Within ωB97X-D3(BJ), the gas-phase addition W((CH3)3CN)2(N(CH3)2)2 + HCl → W((CH3)3CNH)((CH3)3CN)(N(CH3)2)2Cl is found to have a Hirshfeld charge of W in the first reactant of 0.65 e, a r(H-Cl) for the reacting bond of reactant 2 of 1.28 Å and a H–Cl Mayer bond order in the second reactant (reacting bond) of 0.99.